Simulation summary

HSE06 hybrid DFT predicts that Al on Zr's site next to N on O's site in monoclinic ZrO2 [P21/c] (charge +3, spin 1/2, on the O site with 3 Zr at a mean 2.09 Å, about C1 symmetry, nucleus: Zr with 6 O at 2.01 to 2.28 Å and 1 N at 2.86 Å, 2.86 Å from the atom with the most spin) has a ⁹¹Zr quadrupole coupling constant CQ of 57.4 MHz, a η_EFG of 0.28, a ∫(ρ↑ − ρ↓) dV over the atom's Voronoi cell of 0.014 electrons, an atomic s spin population ρs (PAW sphere) of 0.001 electrons and an atomic d spin population ρd (PAW sphere) of 0.009 electrons.